| formula | space group | method | remark | ΔH_mix relative to W₂Pt₄Ni₃ (C2/m) and Mo₂Pt₄Ni₃ (C2/m) [meV atom⁻¹] |
|---|---|---|---|---|
| monoclinic MoWPt₄Ni₃ | Cm | HSE06 | doubtful: it includes the strain energy of another functional's geometry | -0.345 |